Within DFT-r2SCAN, NbNi$_2$Si$_3$ in P$\bar{4}$m2, tetragonal (remark: without LO-TO splitting) is found to have a highest zone-center phonon of 375 cm⁻¹.